Calculated properties

[r2SCAN] Mn5Ti3GeO18 in #8: V/N = 10.1 Å3/atom
[r2SCAN+rVV10] ZrS3 (zirconium trisulfide) in #11: V/N = 20.9 Å3/atom